DFT results

1. aqueous [Cd(C6H4O2)(H2O)3] complex, distorted square pyramidal, singlet, ligand bound by 2 phenolic O; ligand, in any protonation state: catecholate: B3LYP-D4/C-PCM with no outer waters shortest bond length from Cd to the ligand's phenolic O 2.197 Å, longest bond length from Cd to the ligand's phenolic O 2.202 Å, length of the shortest Cd–OH₂ bond 2.345 Å, length of the longest cadmium–water bond 2.355 Å